Within r²SCAN+DMFT at 600 K with a fixed double counting, paramagnetic, with an assumed rate for phonons, rhombohedral FeZn₃ (R3̄m, no. 166) (double counting: fixed, bands: r2scan, kelvin: 600) is found to have a DMFT resistivity at 600 K of 140 micro-ohm cm and a S (DMFT, 600 K) of -39 uV/K.